Computed values

We ran RPBE on rescaled r2SCAN geometries on hydrogen diffusing interstitially in hexagonal Ti$_3$SiC$_2$ (P6$_3$/mmc) (remark: not checked against measurements) and found that its activation energy for migration in the (001) plane neglecting zero-point energy is 0.34 eV and its diffusion barrier in the (001) plane with r2SCAN zero-point correction is 0.33 eV.